Calculated properties

Compound  Space group  Method  Remark  Theoretical band gap [eV]
Na4Sr2GeP4  Cc  r2SCAN+rVV10  -  0.9
Y2Si2O7  P21/m  GW (G0W0 from r2SCAN)  -  8.2
C₆H₄Br₂ClN  No. 14  r2SCAN+rVV10  -  3.3
Tl₅MnCl₈  No. 65  hybrid DFT (HSE06)  -  0.9
ZrAg2Zn3  P4/mmm  DFT (r2SCAN)  -  0.0
Cs4RbCl5  I4/mmm  hybrid DFT (HSE06)  -  6.2
RbIn₂CrF₆  No. 58  hybrid DFT (HSE06)  -  3.8
YRh₂GaGe  No. 107  hybrid DFT (HSE06)  -  0.0
C16H19CrS2  P-1  hybrid DFT (HSE06)  -  3.2
Sr₃Pd₄Zn₂  No. 12  DFT (r2SCAN)  -  0.0
Co3Al  Cmcm  hybrid DFT (HSE06)  -  0.0
CsTmMnCl₆  No. 149  hybrid DFT (HSE06)  4f levels left out  5.5